Formula & Space group & Case & Method & Remark & Result \\
\hline
In7GaSe5S3 & Pm & sheet, 1 layer & rVV10 & doubtful & ionization energy 6.11 eV \\
Ti₁₀Ge₃Si₃ & Amm2 & arsenic at the silicon position (As_Si) (site 2 of 2), 1 of 6 replaced & DFT-r2SCAN & - & lattice constant a 5.156 Å; lattice constant b 12.99 Å; lattice constant c 7.503 Å; mean distance from the doped site to its 11 nearest neighbours 2.757 Å; change in volume per atom 0.187 % \\
Al₂BP₃ & Imm2 & - & r²SCAN+D3(BJ) & - & energy of formation -0.48 eV/atom \\
HfZrIr6 & P4/mmm & W substituting for Zr, 1 in 4 & PET-MAD-S 1.6 (machine-learned potential) & - & substitution energy 1.47 eV \\
In₃Al₂NP₄ & Cm & (010)-oriented surface, film 3.9 angstroms in thickness & DFT-r2SCAN & - & surface energy 0.66 J/m2 \\
Ir₂Co & C2/m & (100)-oriented surface, film 9.3 angstroms in thickness & BLYP & doubtful: it includes the strain energy of another functional's geometry & surface energy 2.22 J/m2 \\
Cs₂NaFeCl₆ & I4/mmm & bromine at the chlorine position (Br_Cl), 1 of 18 replaced & r²SCAN+rVV10 & - & substitution energy 0.43 eV \\
BaBi₃ & Pm-3m & (311)-oriented surface, film 4.6 angstroms in thickness & DFT-HSE06 & - & calculated band gap 0.00 eV \\
Zr₆CuAs₂ & - & (10-10) surface slab, ≈13-Å-thick layer with the outermost Zr substituted by Nb, indices in the ordered crystal's lattice basis & PBEsol+DMFT & - & largest lasting moment of a d shell in the paramagnet 0.620 μB; largest instantaneous moment of a d shell 1.897 μB; mass enhancement of the quasiparticles 1.196 \\
ZrV2O7 & Pa-3 & Hf substituting for V, 1 in 8 & Hartree-Fock & - & net spin moment of the cell 1 μB; largest spin moment on one atom 0.462 μB \\
Pd₇SnGe₂ & Fmmm & silver at the palladium position (Ag_Pd) (11-fold site), 1 of 21 replaced & PET-OMAD-S (machine-learned potential) & - & substitution energy 1.01 eV \\
Pd5Te & C2/m & (010) surface, 7.9 Å film & DFT-r2SCAN & - & work function 4.44 eV \\
SrBi2O6 & P-31m & neutral H interstitial, 27-atom cell, from the pure elements & DFT-r2SCAN & - & defect formation energy -0.71 eV \\
MgRhCuSn & F-43m & - & vdW-DF-cx & - & density of states within about 0.2 eV of the Fermi level 0.406 states/eV per atom; mean Fermi velocity 8.027 10⁵ m/s \\
Ti₅Al₂C₃ MAX phase & - & - & DFT-HSE06 & - & density of states within about 0.4 eV of the Fermi level 0.253 states/eV per atom \\
RbNdO₂ & R-3m & (11-20)-oriented surface, film 3.6 angstroms in thickness & DFT-PBEsol & - & surface energy 0.64 J/m2 \\
wurtz-stannite Ag₂CdSiS₄ & - & gallium at the silicon position (Ga_Si), 1 of 4 replaced & DFT-r2SCAN & - & lattice constant a 7.649 Å; lattice constant b 7.079 Å; lattice constant c 6.618 Å; mean distance from the doped site to its 4 nearest neighbours 2.272 Å; change in volume per atom 0.682 % \\
Pd₃NiSb₈ & R-3 & - & DFT-PBEsol & - & density of states within about 0.4 eV of the Fermi level 0.382 states/eV per atom; shear modulus (Hill average) 36.44 GPa; Young's modulus (Hill average) 97.06 GPa; elastic constant C11 141.1 GPa; elastic constant C12 72.32 GPa; elastic constant C13 75.42 GPa \\
KH₈N₃ & C222₁ & phosphorus at the nitrogen position (P_N) (3-fold site), 8.33% P substitution & DFT-HSE06 & - & calculated widest gap near the Fermi level 3.262 eV; calculated gap between filled and empty levels 3.262 eV \\
TiS3 & P21/m & W substituting for Ti, 1 in 8 & r²SCAN+D3(BJ) & - & lattice constant a 4.964 Å; lattice constant b 3.363 Å; lattice constant c 8.850 Å; mean distance from the doped site to its 8 nearest neighbours 2.496 Å; change in volume per atom -0.497 % \\
Mo₆AgSe₈ & R-3 & neutral selenium-site vacancy (V_Se) (next to 4 Mo), 30-atom host supercell, chemical potentials taken from the elemental phases & vdW-DF & doubtful: it includes the strain energy of another functional's geometry & defect formation energy 1.49 eV \\
Ni₂AuGa & - & (100) surface slab, roughly 9 angstroms thick, using the ordered phase's crystallographic axes & DFT-HSE06 & - & density of states within about 0.2 eV of the Fermi level 0.385 states/eV per atom \\
GeSi₂C₂Sn & P6₃mc & neutral germanium-site vacancy (V_Ge), 36-site supercell & DFT-PBEsol & - & density of states within about 0.4 eV of the Fermi level 0.140 states/eV per atom \\
NiGe & P6/mmm & (10-10)-oriented surface, film 5.7 angstroms in thickness & DFT-PBEsol & doubtful: the k-mesh, or the interpolation on it, may be too coarse & density of states within about 0.2 eV of the Fermi level 0.628 states/eV per atom \\
Rh₃Sn₄ & R-3m & (10-11)-oriented surface, film 7.0 angstroms in thickness & DFT-HSE06 & - & work function 4.40 eV \\
Li2In2SiS6 & Cc & neutral In-on-Li antisite (site 2 of 2), 44-atom cell, from the pure elements & DFT-r2SCAN & - & defect formation energy 2.71 eV \\
Hf₆PdAs₂ & P31m & neutral interstitial hafnium (Hfᵢ), 27-atom host supercell, chemical potentials taken from the elemental phases & DFT-r2SCAN & - & defect formation energy 4.06 eV \\
RuNi₄ & Immm & (001)-oriented surface, film 18.6 angstroms in thickness & r²SCAN-L & - & density of states within about 0.2 eV of the Fermi level 1.459 states/eV per atom \\
Hf₆CuZn₅ & C2/m & neutral hafnium antisite on the zinc site (Hf_Zn) (site 3 of 3), 24-atom host supercell, chemical potentials taken from the elemental phases & DFT-PBEsol & - & defect formation energy 1.39 eV \\
Ag₂AlGaCl₂Br₆ & P1 & - & DFT-HSE06 & doubtful: the cell may not be fully relaxed & volume 35.0 Å³/atom \\
LaCoPoO₆ & P312 & (11-20)-oriented surface, film 5.2 angstroms in thickness & DFT-HSE06 & - & electron affinity 5.14 eV \\
BaCo₂P₂O₈ & P-3 & neutral phosphorus-site vacancy (V_P), 39-site supercell & DFT-PBEsol & doubtful & calculated widest gap near the Fermi level 0.404 eV \\